Calculated properties

Crystal  Space group  Case  Method  Remark  Result
amorphous Ru50Ti50 with one Ru atom replaced by Mg  -  unweighted average over sites  RPBE on r2SCAN geometries  the same calculation in r2SCAN missed its lab check; a learned potential made the glass; only 2 sites gave a value; sites were chosen for an easy hop of the host's atom  vacancy-hop activation energy relative to Ru self-diffusion (migration barrier difference minus binding energy) -0.13 eV
the reaction HI* → H* + I* on Ru(0001) precovered with 2.9 CH2CHCH2 per nm²  -  1.02 nm² cell  RPBE//rev-vdW-DF2  the reactant is unbound in this method, so this means little  activation barrier relative to the adsorbed reactant 0.00 eV
HfSiO4  I41/amd  Ni on Hf's site, net spin 3 μB at charge +1 and 2 μB at charge 0  DD-r2SCAN  such values missed their lab check  classical (Franck-Condon) emission energy for radiative electron capture at charge +1 6.17 eV; E_abs for electron photoemission to the conduction band from q = 0 (vertical) 8.17 eV; vertical luminescence energy for valence-band hole capture, initial defect charge 0 0.41 eV; vertical excitation energy from the VBM to the defect level, initial charge state +1 2.42 eV
antiparallel bilayer of GaSe-type AlSe on PtSe2 in AbC CbbC stacking  -  site order bottom to top, uppercase = anion, coherently strained layers  optB86b-vdW  not checked against measurements; sensitive to the choice of valence shells  energy relative to AbC AccA stacking 80.23 meV per unit cell; interlayer distance between facing atomic planes 3.796 angstrom
gallium zinc oxide (amorphous, 2 Ga per 1 Zn)  -  O atom (neighbours Ga at 1.84 Å (which has 5 O), Ga at 1.88 Å (4 O), Zn at 1.96 Å (4 O)), defect-free, melt-quenched sample 7, broadened by 1 eV, energy scale aligned to the experimental peak of ZnO  r2SCAN with half a core hole  not checked against measurements; a learned potential made the glass  O K-edge XAS peak cross-section (1st of 2 peaks) 1.14 Mb; X-ray absorption cross-section σ at the 2nd of 2 O K-edge peaks 0.45 Mb
Si  -  tellurium-germanium pair (Te_Si–Ge_Si), charge +1, spin 1/2, about C3v symmetry, nucleus: Si with 3 Si at 2.33 to 2.34 Å and 1 Te at 2.64 Å, 4.39 Å from the atom with the most spin, mean of 3 alike  DD-PBE0 on HSE06 geometries  probably depends on the cell's size; sensitive to the k-mesh; the isotropic part lacks core polarization  ²⁹Si Fermi contact term -7.22 MHz; ²⁹Si dipolar hyperfine coupling T (A∥ = a_iso + 2T) -8.55 MHz
free-standing α-Al2O3(0001) slab (corundum, R-3c) with 7 cation layers  -  Y-doped, 1 Y for Al per 78 Å² cell, dopants in the second cation plane, bare, 2 × 2 lateral supercell, indexing cell 4.8 × 4.8 × 13.0 Å  r2SCAN+rVV10  not checked against measurements  mean change on doping in the bond vectors of cation layer 7, counted from the face near the dopants 0.00 angstrom
rutile TiO2 with 1 Y for Ti and 1 P for Ti in 16 formula units  -  lowest arrangement found, stress-free, space group P1, the ideal rutile cell's axes a ≤ b  r2SCAN+rVV10  not checked against measurements; the rutile cell can't hold a distortion that may lower it; undoped rutile TiO2 comes out much too soft; includes local shifts around the defects  mean Ti polar displacement ⟨ua⟩ 0.007 angstrom; average polar displacement of Ti along b 0.027 angstrom; average polar displacement of Ti along c 0.045 angstrom
tetragonal BaTiO3  -  bromine at the oxygen position (Br_O), site 1b, first shell 2 × Ti at 2.05 Å on average, in the dopant's best-case growth limit, with Br at -2.98 eV and O at -4.87 eV versus their elemental reference phases  r2SCAN with HSE06 band edges + a hydrogenic model with r2SCAN's band mass  the perfect host is probably unstable at 0 K; not checked against measurements  formation energy at the VBM for charge state 0 3.68 eV
clean m-ZrO2(-111)  -  O atom (in C9H21O3Ti; bonded to C and Ti, and to Zr of the surface; one of 2 alike) of reacted Ti(OiPr)4 (split into C9H21O3Ti (on O and Zr) and C3H7O (on Zr)), surface coverage 0.56 nm⁻²  r2SCAN+rVV10  other products may be lower  O–C bond length 1.45 angstrom; O–Ti bond length 1.88 angstrom; length of the O-Zr bond to the substrate 2.28 angstrom; vertical distance above the highest heavy atom of the adsorbate-free surface 1.1 angstrom
H-capped Si0.5Ge0.5(100)-(2×1) (one H per dimer atom) after uptake of 3.3 HF per nm²  -  1.23 nm² supercell  HSE06//r2SCAN+rVV10  a rebuilt layer, which a real surface needn't reach; one random arrangement of the alloy; r2SCAN+rVV10 missed its lab check on level shifts  ΔV_vac relative to the unmodified surface, referenced to the bulk-like potential in the slab interior 0.54 eV
cubic GaAs  F-43m  substitutional O on the As site at the Ga core of the vacancy Frank partial, b = 1/3⟨111⟩, ξ = ⟨110⟩, SF plane (111), best core geometry from the search, supercell length 16.0 Å per defect along the line  r2SCAN  -  nearest-neighbor distance of O at the dislocation core, charge state +1 1.96 angstrom; Löwdin atomic charge of O at the dislocation core (defect charge state +1) -0.68 e; lowest-energy site to core center distance (q = +1) 3.9 angstrom; percentage excess in Voronoi volume, in the pristine core, at its preferred site in charge state +1 -5.3 %
gallium zinc oxide (amorphous, 5 Ga per 1 Zn)  -  O atom (bonded to 3 Ga and 1 Zn at 1.85 to 2.40 Å), pristine, quenched model 3  LAK on r2SCAN geometries  such values missed their lab check; a learned potential made the glass  ¹⁷O quadrupolar coupling constant C_Q 3.47 MHz
α-cristobalite SiO2(101) with 4.9 single silanols per nm²  -  reaction O-BH2* + NH3 → O-BH(NH2)* + H2 (co-reactant's ligand exchange; following O-H* + BH3 → O-BH2* + H2; the grafted B is bonded to one O of the surface), 1.63 nm² cell  r2SCAN+rVV10  -  E_HOMO (slab, vs. vacuum, after reaction, any gas product removed) -7.55 eV; E_LUMO of the reacted slab vs. vacuum (any gas-phase product removed) -1.27 eV; Δμ⊥ per cell after the step vs. the surface before it (positive outward, any gas product removed) 0.30 e Å
non-polar orthorhombic (Pbcn) HfO2 with Ba on 6.25% of the cation sites and compensating vacancies on 3.12% of the O sites  -  clamped to the polar phase's (111) plane at +2% biaxial strain, in its own lowest orientation, one quasi-random Hf30Ba2O62 cell  r2SCAN+rVV10  -  Ba effective coordination number 7.2; average bond distance of Ba to its bonded neighbors 2.674 angstrom; Hf effective coordination number 5.9; average bond distance of Hf to its bonded neighbors 2.099 angstrom; O effective coordination number 2.9; average bond distance of O to its bonded neighbors 2.101 angstrom
aqueous conversion of [SnI(H2O)5]⁺ (pentagonal pyramidal, singlet) to [SnI(H2O)2]⁺ (trigonal pyramidal, singlet)  -  equation balanced using liquid H2O  ωB97M-V/SMD//B3LYP-D4 with no outer waters  not checked against measurements; a structure keeps a stray imaginary mode  ΔG° at 25 °C -13.2 kJ mol⁻¹
bare Al(111)  -  ordered monolayer of the phosphonic acid C18H39O3P (R-PO(OH)2 → RPO3H* + ½ H2, R = octadecyl)  BEEF-vdW on rev-vdW-DF2 geometries  not checked against measurements; a thicker slab binds a little more weakly; a small difference, which magnifies errors  ΔE_rxn per additional molecule for a coverage change from 3.63 to 4.15 nm⁻² (exothermic if negative) -1.4 eV; ΔE_rxn per additional molecule for a coverage change from 4.15 to 4.84 nm⁻² (exothermic if negative) -3.0 eV
rutile TiO2  P42/mnm  Ta on Ti's site, charge +1, atom: Ti with 6 O at 1.94 to 1.99 Å, 4.6 Å from the defect  r2SCAN  -  net Bader charge on Ti in the ground state 2.34 e; Δq_Bader(Ti) relative to the pristine bulk 0.00 e
monoclinic Ga2O3  -  iron-carbon pair (Fe_Ga–C_O), charge +3, spin 2, on the Ga site with 6 O at a mean 2.00 Å and the O site with 3 Ga at a mean 1.87 Å, about Cs symmetry, nucleus: O with 3 Ga at 1.93 to 2.03 Å and 1 Fe at 1.97 Å, 1.97 Å from the atom with the most spin, mean of 2 alike  HSE06  -  ¹⁷O hyperfine coupling (Axx + Ayy + Azz)/3 -8.18 MHz; anisotropic ¹⁷O hyperfine coupling constant b (A∥ = a + 2b) -1.57 MHz; net unpaired spin inside the atomic Voronoi polyhedron 0.071 electrons; Ns↑ − Ns↓ in the atom's PAW sphere 0.004 electrons; net p-electron spin within the atom's projector augmented-wave sphere 0.045 electrons
cubic CoSi  P2_13  freestanding 1.75-nm-thick (100)-oriented thin film, thickness: 32 atomic layers, both terminations: Co/Si, cut 0.87 Å above the next Co/Si layer, top-face adsorbate: O (ordered, 5.2 atoms/nm²), T: 300 K, current: in-plane <100> axis of lower conductance  RPBE on rescaled r2SCAN geometries  not checked against measurements  ballistic conductance per unit width G/W 4.02 G₀/nm; Sharvin conductance per unit cross section GSh/A 0.175 ×10¹⁵ S/m²; ratio of ballistic conductance per cross-sectional area to that of the bulk 2.32; fraction of bulk conductivity at the same constant scattering time 1.88; majority-spin fraction of the ballistic conductance 55 %
Sr3Ti2O7 (Ruddlesden-Popper)  -  epitaxial (001) film at +0.5% misfit strain, I4/mmm symmetry, axes referred to the undistorted Ruddlesden-Popper cell, a ≤ b  LDA  the same calculation in r2SCAN+rVV10 missed its lab check; r2SCAN+rVV10 missed a lab check of how strain shifts anatase's soft mode  a-axis soft-mode contribution normalized to the a-axis ionic dielectric constant 0.58; soft-mode share of the b-axis lattice permittivity 0.58
polar Pca2₁ HfO2 with cation-site fractions of 3.12% Ba and 6.25% Ta  -  stress-free, single Hf29Ta2BaO64 special quasirandom structure, collective polarization reversal through the nonpolar tetragonal intermediate  r2SCAN+rVV10  -  average anion displacement relative to the cations 0.579 angstrom; Z* of an anion averaged over its travel -1.95 e
Rh(CH2CHCH2)3 + O3 + H2 thermal ALD of Rh on an Rh(211) substrate, reactants dosed in the order listed  -  doses: 10 Pa for 2 s then 100 Pa for 10 s then 100 Pa for 10 s, with 5 s purges  a mean-field microkinetic model on RPBE//rev-vdW-DF2 (worse than guessing on published processes)  this model missed its lab check; every site acts as a step edge in the model; the precursor already loosens a ligand as it lands; the model has no sink for the precursor's carbon, so any that stays limits growth; no growth of Rh; that may be false, as this functional puts deposition too far uphill  net GPC (Rh, 100 °C) 0.024 atoms/nm²
vacuum-separated HfO2 (101) slab containing 6 cation planes and constructed from the tetragonal structure (space group P42/nmc)  -  indexed on a 3.6 × 3.6 × 5.2 Å cell, with 2 H2O taken up on each face, doped with 2 La for Hf and 1 O vacancy per 45 Å² cell, dopants in the second cation layer at the face with the lower vacuum level before doping  r2SCAN+rVV10  not checked against measurements; sensitive to the arrangement of H  Δ(ΔE_vac) on doping (higher minus lower vacuum-level face of the undoped film) 0.20 eV